compound	space group	system	theory	remark	result
GeS2	I-42d	Ga substituting for Ge, 1 in 16	HSE06	-	total spin magnetic moment of the cell 1 μ_B; highest spin magnetic moment among all atomic sites 0.079 μ_B
(010) Hf$_{2}$CoAu surface	P2$_{1}$/m, monoclinic	6.2 Å thick layer	r2SCAN	-	average nearest-neighbor distance 2.585 angstrom; film thickness (nucleus to nucleus) 4.282 angstrom; shortest interatomic distance 2.507 angstrom
(001) YAgSe$_{2}$ surface	P2$_{1}$2$_{1}$2$_{1}$, orthorhombic	6.8 Å thick layer	optB88-vdW	-	valence band maximum below the vacuum level 6.47 eV
Li$_{2}$MgGeTe$_{4}$	I$\bar{4}$, tetragonal	neutral Ge vacancy, 32-atom supercell, referenced to the pure elements	r²SCAN+SOC	doubtful: it includes the strain energy of another functional's geometry	defect formation energy 2.84 eV
Sc3Te4	P-1	Se substituting for Te (4-fold site), 1 in 20	PBEsol	-	ΔE$_{sub}$ -0.72 eV
Li2TaO3	C2/m	-	SevenNet-0 (machine-learned potential)	-	E$_{form}$ -2.41 eV per atom
Fe$_{4}$CoNi$_{11}$	C2/m, monoclinic	-	PBEsol	-	mean density of states in a window of roughly ±0.4 eV centred on E$_{F}$ 0.835 states/eV per atom; spin polarization ratio near the Fermi energy -56.57 %; highest spin magnetic moment among all atomic sites 2.860 μ_B
Ba2Sc2Sb2P	I4/mmm	-	PBEsol	-	lowest Γ-point phonon frequency excluding acoustic modes (imaginary reported as negative) 56.78 cm⁻¹
Pt$_{8}$Sn	I4/mmm, tetragonal	-	PBEsol	-	mean density of states in a window of roughly ±0.4 eV centred on E$_{F}$ 0.931 states/eV per atom
SrSiO3	Pna21	Sb substituting for Si, 1 in 8	HSE06	-	calculated largest gap near E$_{F}$ 2.156 eV; calculated energy of the lowest unoccupied state relative to the highest occupied state 2.063 eV; total spin magnetic moment of the cell 1 μ_B; highest spin magnetic moment among all atomic sites 0.274 μ_B
(001) Zr$_{8}$Au surface	I4/mmm, tetragonal	8.4 Å thick layer	HSE06	-	mean density of states in a window of roughly ±0.2 eV centred on E$_{F}$ 0.622 states/eV per atom
Sc$_{2}$VAlO$_{6}$	R3, rhombohedral	-	MN12-SX	doubtful	calculated largest gap near E$_{F}$ 3.468 eV